DFT results

Sn$_{6}$Ca$_{10}$F (space group I$\bar{4}$2m) | r2SCAN meta-GGA | real relative permittivity (n² − k²) at 633 nm 17 | ε″(633 nm) 20
AlWGe (space group Fdd2) | r2SCAN meta-GGA | real relative permittivity (n² − k²) at 633 nm 17 | ε″(633 nm) 20
Ba2Zn4Ga3Ge (space group P-4m2) | r2SCAN meta-GGA | real relative permittivity (n² − k²) at 633 nm -1.3 | ε″(633 nm) 17
HgCdSe2 (space group R3m) | r2SCAN+rVV10 | real relative permittivity (n² − k²) at 633 nm 8.1 | ε″(633 nm) 3.6
Sn$_{4}$Pd$_{4}$Ba$_{3}$ (space group Immm) | r2SCAN meta-GGA | real relative permittivity (n² − k²) at 633 nm -8.0 | ε″(633 nm) 11
Mg2Ga6Sn (space group Imm2) | r2SCAN meta-GGA | real relative permittivity (n² − k²) at 633 nm -21 | ε″(633 nm) 35
Mg4Ag2Zn2Ga (space group P-1) | r2SCAN meta-GGA | real relative permittivity (n² − k²) at 633 nm -26 | ε″(633 nm) 27
PtNiSc$_{2}$C (space group P4/mmm) | r2SCAN meta-GGA | real relative permittivity (n² − k²) at 633 nm 0.88 | ε″(633 nm) 15
Sc2ZrAu4Zn2 (space group Amm2) | r2SCAN meta-GGA | real relative permittivity (n² − k²) at 633 nm -2.3 | ε″(633 nm) 24
Pd3Cu2Ag3 (space group Immm) | r2SCAN meta-GGA | real relative permittivity (n² − k²) at 633 nm -7.6 | ε″(633 nm) 15
AlRuLa$_{3}$ (space group P$\bar{1}$) | r2SCAN meta-GGA | real relative permittivity (n² − k²) at 633 nm -3.1 | ε″(633 nm) 21
RhRu$_{3}$La$_{2}$Ge$_{4}$ (space group P$\bar{4}$m2) | r2SCAN meta-GGA | real relative permittivity (n² − k²) at 633 nm 6.7 | ε″(633 nm) 17
Rh$_{4}$La$_{2}$SrAs$_{4}$ (space group Pmmm) | r2SCAN meta-GGA | real relative permittivity (n² − k²) at 633 nm 3.8 | ε″(633 nm) 16
V$_{3}$SiC$_{2}$ (space group P6$_{3}$/mmc) | r2SCAN meta-GGA | real relative permittivity (n² − k²) at 633 nm 0.87 | ε″(633 nm) 13
YSb4Te7 (space group P-3m1) | r2SCAN+rVV10 | real relative permittivity (n² − k²) at 633 nm 15 | ε″(633 nm) 34
HfOsAs (space group P-62m) | r2SCAN meta-GGA | real relative permittivity (n² − k²) at 633 nm 12 | ε″(633 nm) 18